First-principles data

Calculations on the recoil ejection of Br from the surface of initially bare Si(100), with buckled dimers (p(2×2)), then modified (added Br: 10.2 per nm²) (kick along the outward normal to the Br atom, which has 1 Br-Si bond to the surface and is outermost, 1.18 nm² cell at 0 K) with r2SCAN meta-GGA yield a Br–Si bond length to the surface before the recoil of 2.22 Å and a q_Bader of the kicked Br (before the kick) of -0.64 e.